Meep, on r2SCAN predicts that LaCd2Al3 (P6/mmm) has an extinction ratio of the wire-grid polariser at a wavelength of 248 nm of 19.7 dB and a wire grid polarizer transmission (248 nm) of 53 %.
Meep, on r2SCAN predicts that TiTaN (P3m1) has an extinction ratio of the wire-grid polariser at a wavelength of 248 nm of 31.6 dB and a wire grid polarizer transmission (248 nm) of 45 %.
Meep, on r2SCAN with the gap of VASP's r2SCAN predicts that Nd6RuO12 (R-3) (gap: own, wavelength: 248, period: 100, width: 30, height: 150) has an extinction ratio of the wire-grid polariser at a wavelength of 248 nm of 9.7 dB and a wire grid polarizer transmission (248 nm) of 71 %.
Meep, on r2SCAN with the gap of VASP's r2SCAN gives K2NiF4-type Sr2MnO4 (gap: own, wavelength: 248, period: 100, width: 30, height: 150) an extinction ratio of the wire-grid polariser at a wavelength of 248 nm of 14.4 dB and a wire grid polarizer transmission (248 nm) of 55 %.
Meep, on r2SCAN predicts that GdRu3B2 (P6/mmm) has an extinction ratio of the wire-grid polariser at a wavelength of 248 nm of 27.3 dB and a wire grid polarizer transmission (248 nm) of 45 %.
Meep, on r2SCAN+U with the gap of HSE06 gives lepidocrocite (FeO2H) (Cmcm) an extinction ratio of the wire-grid polariser at a wavelength of 248 nm of 22.2 dB and a wire grid polarizer transmission (248 nm) of 51 %.
Meep, on r2SCAN+rVV10 predicts that CaRhBi (Pnma) has an extinction ratio of the wire-grid polariser at a wavelength of 248 nm of 27.0 dB and a wire grid polarizer transmission (248 nm) of 44 %.
Meep, on r2SCAN predicts that LaRh5Si2 (Immm) has an extinction ratio of the wire-grid polariser at a wavelength of 248 nm of 23.2 dB and a wire grid polarizer transmission (248 nm) of 44 %.
Meep, on r2SCAN+D4 gives 1T-hafnium(IV) telluride an extinction ratio of the wire-grid polariser at a wavelength of 248 nm of 39.7 dB and a wire grid polarizer transmission (248 nm) of 43 %.
Meep, on r2SCAN predicts that MnFe3Si4 (R3) (gap: HSE06, wavelength: 248, period: 100, width: 30, height: 125) has an extinction ratio of the wire-grid polariser at a wavelength of 248 nm of 40.1 dB and a wire grid polarizer transmission (248 nm) of 43 %.
Meep, on r2SCAN predicts that Mn5GeB2 (I4/mcm) has an extinction ratio of the wire-grid polariser at a wavelength of 248 nm of 31.1 dB and a wire grid polarizer transmission (248 nm) of 46 %.
Meep, on r2SCAN gives MgAg2Sn (Fm-3m) an extinction ratio of the wire-grid polariser at a wavelength of 248 nm of 10.3 dB and a wire grid polarizer transmission (248 nm) of 41 %.
Meep, on r2SCAN predicts that YMgTl (P-62m) has an extinction ratio of the wire-grid polariser at a wavelength of 248 nm of 23.6 dB and a wire grid polarizer transmission (248 nm) of 47 %.
Meep, on r2SCAN with the gap of HSE06 gives Ba3ZnO4 (R-3c) an extinction ratio of the wire-grid polariser at a wavelength of 248 nm of 4.6 dB and a wire grid polarizer transmission (248 nm) of 84 %.
Meep, on r2SCAN predicts that Mg2ZnGa3 (Cmcm) has an extinction ratio of the wire-grid polariser at a wavelength of 248 nm of 17.7 dB and a wire grid polarizer transmission (248 nm) of 60 %.
Meep, on r2SCAN gives FeCo4Ga (C2/m) an extinction ratio of the wire-grid polariser at a wavelength of 248 nm of 19.7 dB and a wire grid polarizer transmission (248 nm) of 43 %.
Meep, on r2SCAN gives Ba6Cd2Zn (Fmmm) an extinction ratio of the wire-grid polariser at a wavelength of 248 nm of 7.4 dB and a wire grid polarizer transmission (248 nm) of 31 %.
Meep, on r2SCAN+U with the gap of HSE06 predicts that Fe9O10 (P-1) has an extinction ratio of the wire-grid polariser at a wavelength of 248 nm of 14.7 dB and a wire grid polarizer transmission (248 nm) of 60 %.
Meep, on r2SCAN gives Ir2Si (Pnma) an extinction ratio of the wire-grid polariser at a wavelength of 248 nm of 36.4 dB and a wire grid polarizer transmission (248 nm) of 43 %.
Meep, on r2SCAN+rVV10 gives Lu7Pd2Te2 (Imm2) an extinction ratio of the wire-grid polariser at a wavelength of 248 nm of 31.3 dB and a wire grid polarizer transmission (248 nm) of 44 %.
Meep, on r2SCAN+D4 predicts that CdI2-type iridium ditelluride has an extinction ratio of the wire-grid polariser at a wavelength of 248 nm of 32.8 dB and a wire grid polarizer transmission (248 nm) of 44 %.
Meep, on r2SCAN gives Mg6GaO8 (Fm-3m) an extinction ratio of the wire-grid polariser at a wavelength of 248 nm of 0.0 dB and a wire grid polarizer transmission (248 nm) of 99 %.
Meep, on r2SCAN+U with the gap of HSE06 gives ZnMnTi2O6 (R3) an extinction ratio of the wire-grid polariser at a wavelength of 248 nm of 17.1 dB and a wire grid polarizer transmission (248 nm) of 53 %.
Meep, on r2SCAN gives Fe8Ir (I4/mmm) an extinction ratio of the wire-grid polariser at a wavelength of 248 nm of 22.8 dB and a wire grid polarizer transmission (248 nm) of 49 %.
Meep, on r2SCAN gives GdZnIn2 (C2/m) (gap: HSE06, wavelength: 248, period: 100, width: 30, height: 150) an extinction ratio of the wire-grid polariser at a wavelength of 248 nm of 22.2 dB and a wire grid polarizer transmission (248 nm) of 53 %.
Meep, on r2SCAN predicts that Ni3ZnB2 (C2/m) has an extinction ratio of the wire-grid polariser at a wavelength of 248 nm of 31.8 dB and a wire grid polarizer transmission (248 nm) of 44 %.
Meep, on r2SCAN+rVV10 gives InSb2Te4 (R-3m) an extinction ratio of the wire-grid polariser at a wavelength of 248 nm of 12.4 dB and a wire grid polarizer transmission (248 nm) of 39 %.
Meep, on r2SCAN+U with the gap of HSE06 gives MgHfBr6 (R3) an extinction ratio of the wire-grid polariser at a wavelength of 248 nm of 22.3 dB and a wire grid polarizer transmission (248 nm) of 51 %.
Meep, on r2SCAN+rVV10 with the gap of VASP's G₀W₀@r2SCAN gives Ba2CuO3 (Immm) (gap: G0W0, wavelength: 248, period: 100, width: 30, height: 150) an extinction ratio of the wire-grid polariser at a wavelength of 248 nm of 14.1 dB and a wire grid polarizer transmission (248 nm) of 60 %.
Meep, on r2SCAN gives Ni2Zn3Ge (Fd-3m) an extinction ratio of the wire-grid polariser at a wavelength of 248 nm of 26.7 dB and a wire grid polarizer transmission (248 nm) of 49 %.
Meep, on r2SCAN gives Fe7Al3 (C2/m) an extinction ratio of the wire-grid polariser at a wavelength of 248 nm of 23.5 dB and a wire grid polarizer transmission (248 nm) of 44 %.
Meep, on r2SCAN with the gap of HSE06 gives barium acetylide (BaC2) (C2/c) an extinction ratio of the wire-grid polariser at a wavelength of 248 nm of 6.3 dB and a wire grid polarizer transmission (248 nm) of 78 %.